Calculated properties

crystal, space group, functional, remark, K/G, longitudinal speed of sound [km s⁻¹], shear-wave speed c_s [km s⁻¹], average sound speed v_avg [km s⁻¹], Debye temp. [K], minimum lattice thermal conductivity [W/m-K]
Pd9Hf2Te, P4/mmm, r2SCAN, "metallic, and in good metals electrons carry most of the heat", 3.12, 4.31, 2.04, 2.30, 270, 0.73